Computed values

r²SCAN gives vacancy-mediated migration of beryllium in titanium aluminum nitride TiAlN$_{2}$ in I4$_{1}$/amd (alloy with ordered site occupancy, diffusing atom at a N lattice site, forming a pair with a missing N atom) a net Bader charge of the Be atom in the transition state of -0.55 e, a μ(Be) at the transition state of 0 μ_B, a relaxation volume ΔV$_{rel}$ at the transition state of 11.6 Å3 and a closest Be-N contact in the saddle-point configuration of 1.53 angstrom.
PBEsol (partly with r²SCAN force constants) + T-matrix and Boltzmann transport predicts that cobalt on a lattice site in cubic diamond (C) (charge state -2, 3 unpaired electrons, free-carrier scattering neglected, defect concentration 1 × 10²⁰ cm⁻³) (remark: the same calculation in r2SCAN missed its lab check on dopants that give free carriers; leaves out scattering by the defect's spin or reorientation; from a small supercell, whose images affect the defect strongly) has a κ$_{ph}$ at 300 K for a 20 nm phonon-boundary scattering length of 63.0 W/(m·K), a κ$_{ph}$ at 300 K for a 100 nm phonon-boundary scattering length of 165 W/(m·K) and a κ$_{ph}$ at 300 K for a 1000 nm phonon-boundary scattering length of 309 W/(m·K).
LDA gives Mg/Si co-substituted wurtzite AlN with cation-site fractions of 8.33% Mg and 8.33% Si ((0001) film under 0% biaxial strain, one quasirandom Al$_{40}$Mg$_{4}$Si$_{4}$N$_{48}$ supercell, lowest of the unconstrained polarization-reversal paths found, 48 f.u. reversed) (remark: not checked against measurements) a barrier height for polarization switching of 84.4 meV per formula unit.
PBEsol on HSE06 geometries predicts that Y on Ge's site in diamond-cubic Ge in Fd-3m (at the measured lattice, charge 0, spin 1/2, about C3v symmetry, nucleus: Y with 10 Ge at 2.69 to 3.58 Å, part of the defect, 3.58 Å from the atom with the most spin) (remark: this charge is never the stable one; probably depends on the cell's size; sensitive to the k-mesh; the isotropic part lacks core polarization) has an isotropic part of the ⁸⁹Y hyperfine tensor of -34.8 MHz and an axial component b of the ⁸⁹Y hyperfine tensor (where A∥ = a + 2b) of -0.77 MHz.